Bi2SeS2 in R-3m, (0001) surface, ending in S over Bi by r2SCAN+rVV10 => outer atoms move out from slab middle (S) -0.01 Å